Crystal; System; Functional; Remark; Result
reaction SiH3I* → SiH2I* + H* on Si-terminated ZrSi2(021) (axes c < a < b); -; rev-vdW-DF2; this method missed its lab check; "reaction barrier measured from the adsorbed reactant 0.22 eV; transition-state energy relative to the gas-phase reactant -0.36 eV"
Al at the coincidence interface of Mo(110) with Si-terminated 3C-SiC(111); most stable site, one solute atom per 0.84 nm², matched at 6:5 surface cells, rotated by 19.5°, SiC strained by 2.3% and 0.2%; r2SCAN meta-GGA; an idealized interface, with no sites tried inside the SiC; "smallest Al-Mo spacing around the Al solute 2.70 Å; net Bader charge of the Al solute 1.06 e; Hirshfeld magnetic moment on the Al solute atom 0.00 Bohr magnetons; Voronoi cell volume of the Al solute 16.0 Å3"
near-interface regular Hf–O bond, a-HfO2 on a-InGa3Zn2O8; 3.0 Å into the amorphous HfO2 from interface 1, total charge 0, reaction: Hf-O + H2O → Hf-OH + H-O; r2SCAN+rVV10; "one path at one site in one model; may include a change elsewhere in the stack; the products have a lower arrangement; not checked against measurements"; final-state energy relative to the isolated neutral site and gas-phase H2O 0.11 eV
bare a-InGaZnO4; "surface Ga atom (bonded to 4 O, and to N of the adsorbate; 1.7 Å below the adsorbate-free surface's top heavy atom) beside intact adsorbed ZrCp(NMe2)3, adsorbed at an areal density of 0.86/nm²"; PBEsol ΔSCF on r2SCAN+rVV10 geometries; "its lab check passed, but had no case like this; one small patch, and a learned potential made the glass; its calibration, in a metal, may not carry over; at best metastable, as a reacted form is lower"; Ga 2p3/2 core-level binding energy (CLBE, from the surface's pre-adsorption vacuum level, aligned to one measured peak) 1122.55 eV